First-principles data

Q: What does PBEsol give for the (110) surface of Mg2RhAu (space group Fm-3m) (8.9 Å film)?
A: The surface energy per unit area is 1.26 J m-2.

Task: estimate the LDA result for Sc3Zn7Ga2(100) surface (space group C2/m) (slab thickness = 8.5 Å) (remark: doubtful: it includes the strain energy of another functional's geometry).
Answer: surface energy per unit area 1.58 J m-2

Q: What does HSE12s give for Ba2Sr8Mg(100) surface (space group C2/m) (slab thickness = 8.3 Å) (remark: doubtful: it includes the strain energy of another functional's geometry)?
A: The surface energy per unit area is 0.34 J m-2.

Q: What does PBEsol+SOC give for CoPtSi(110) surface (space group F-43m) (slab thickness = 3.9 Å)?
A: The surface energy per unit area is 2.16 J m-2.

Q: What does r²SCAN+SOC give for CaRuGa2(100) surface (space group Pnma) (slab thickness = 3.7 Å)?
A: The surface energy per unit area is 1.27 J m-2.

Q: What does PET-OMat-S+D3(BJ) (machine-learned potential) give for InGa5N6(100) surface (space group C2) (slab thickness = 9.7 Å)?
A: The surface energy per unit area is 2.00 J m-2.

Task: estimate the PET-OMAD-S (machine-learned potential) result for WMo3Ru4(11-20) surface (space group P-6m2) (slab thickness = 4.1 Å).
Answer: surface energy per unit area 2.89 J m-2

Q: What does r2SCAN give for BaScP(101) surface (space group P4/nmm) (slab thickness = 7.8 Å)?
A: The surface energy per unit area is 0.89 J m-2.

Q: What does AM05 give for Ag8Al(100) surface (space group I4/mmm) (slab thickness = 17.1 Å) (remark: doubtful: it includes the strain energy of another functional's geometry)?
A: The surface energy per unit area is 1.26 J m-2.

Q: What does r²SCAN+D3(BJ)-ATM+SOC give for V2CSn MAX phase(11-20) surface (slab thickness = 4.6 Å) (remark: doubtful: it includes the strain energy of another functional's geometry)?
A: The surface energy per unit area is 2.35 J m-2.

Q: What does MACE-MPA-0 (machine-learned potential) give for the (10-10) surface of Pd5Ni (space group R32) (8.1 Å film)?
A: The surface energy per unit area is 1.59 J m-2.

Task: estimate the MACE-MPA-0 (machine-learned potential) result for Hf2NbGe(110) surface (space group P4/mmm) (slab thickness = 7.4 Å).
Answer: surface energy per unit area 1.63 J m-2

Task: estimate the HISS result for the (110) surface of Zr2CoNiSb2 (space group I-42d) (4.3 Å film) (remark: doubtful: it includes the strain energy of another functional's geometry).
Answer: surface energy per unit area 1.68 J m-2

Q: What does PBEsol give for Al2TeSe4(101) surface (space group I4/m) (slab thickness = 9.7 Å)?
A: The surface energy per unit area is 0.36 J m-2.

Q: What does PBEsol give for Ta2Ni3Ge(10-10) surface (space group P6_3/mmc) (slab thickness = 12.6 Å)?
A: The surface energy per unit area is 2.84 J m-2.

Q: What does AM05 give for TaV2N(001) surface (space group C2/m) (slab thickness = 8.4 Å) (remark: doubtful: it includes the strain energy of another functional's geometry)?
A: The surface energy per unit area is 4.00 J m-2.

Task: estimate the WC result for Ga3PAs2(110) surface (space group C222_1) (slab thickness = 5.3 Å) (remark: doubtful: it includes the strain energy of another functional's geometry).
Answer: surface energy per unit area 0.89 J m-2

Q: What does r2SCAN give for Ga2Al2BAs5(11-20) surface (space group R3m) (slab thickness = 3.9 Å)?
A: The surface energy per unit area is 0.51 J m-2.

Task: estimate the vdW-DF2 result for K2CdGeO4(100) surface (space group I-4) (slab thickness = 5.9 Å) (remark: doubtful: it includes the strain energy of another functional's geometry).
Answer: surface energy per unit area 0.46 J m-2

Q: What does PET-OMat-S (machine-learned potential) give for TaCo5(100) surface (space group Cmmm) (slab thickness = 3.6 Å)?
A: The surface energy per unit area is 2.60 J m-2.

Task: estimate the r²SCAN+D3(BJ) result for rubidium silanide(100) surface (space group P2_1/m) (slab thickness = 13.8 Å).
Answer: surface energy per unit area 0.25 J m-2

Task: estimate the PBEsol result for HfTiS4(100) surface (space group P2_1) (slab thickness = 17.4 Å).
Answer: surface energy per unit area 0.57 J m-2

Task: estimate the r2SCAN result for the (110) surface of Au3Cu2 (space group I4/mmm) (6.0 Å film).
Answer: surface energy per unit area 1.25 J m-2
When Cu0.4Au0.6 (alloy) is measured, the mean surface energy is 0.91 J/m² (1123 K).

Q: What does PBEsol+SOC give for plutonium(110) surface (space group Fddd) (slab thickness = 10.3 Å)?
A: The surface energy per unit area is 2.03 J m-2.